DFT results

formula	space group	functional	result
Sr2Rh5B4	Cmmm	GGA-PBEsol	shear modulus 85 GPa; Young's modulus 216 GPa
LuZr2Ti3CuTe2	Amm2	r2SCAN+rVV10	density 7.66 g/cm³; energy above competing phases 49 meV/atom; cohesive energy 5.06 eV/atom; states at Fermi level 0.78 per eV per atom